Calculated properties

According to DFT-PBEsol, Na2CaOF2 (P4/mmm) (+1% biaxial strain in the (001) plane) has a strain energy E_s of 0.701 meV per atom and a ⟨σ_∥⟩ (tension positive) of 0.983 GPa.